DFT results

Task: estimate the r²SCAN+U+rVV10 result for Ti3TeCl7 (P3m1).
Answer: layer step in vacuum level 0.08 eV, layer net moment 3 μB per formula unit, layer thickness between outermost nuclei 3.32 Å, layer strain when freed 0.2 %, layer spacing in the crystal 6.25 Å and shortest contact between layers 3.68 Å

Q: What does r²SCAN+rVV10 give for orthorhombic LiSnBr3 (Cmc21, #36)?
A: The layer step in vacuum level is 0.32 eV, the layer thickness between outermost nuclei is 3.15 Å, the layer spacing in the crystal is 5.48 Å and the shortest contact between layers is 3.42 Å.